Calculated properties

| Crystal | Space group | Theory | Lowest optical phonon frequency at Γ (imaginary shown as negative) [cm-1] |
|---|---|---|---|
| cubic Ni-Au-Ga compound Ni2AuGa | Fm-3m, cubic | DFT-LDA | 155.9 |